Simulation summary

Q: What does r2SCAN+rVV10 give for RbPBr3 (space group No. 2)?
A: The conduction-band density-of-states effective mass is 1.4 m₀, the 300 K effective density of conduction-band states NC is 4.2e+19 cm⁻³, the energy offset of the second conduction band from the first is 0.34 eV, the mh is 3.4 m₀, the valence band DOS mass is 4.3 m₀ and the valence-band effective DOS at 300 K is 2.2e+20 cm⁻³.

Task: estimate the hybrid DFT (HSE06) result for PbCr3(BO3)4 (space group No. 155).
Answer: calculated E_gap 0.55 eV